First-principles data

Crystal & System & Method & Remark & Energy of the transition state relative to the gas-phase reactant [eV] \\
\hline
N$_2$H$_4$* → NH$_2$NH* + H* on Cp-precovered Rh(111) (1.9 Cp/nm²) & lateral cell area: 1.57 nm² & RPBE//rev-vdW-DF2 & any barrier to entering the layer is left out & 0.66 \\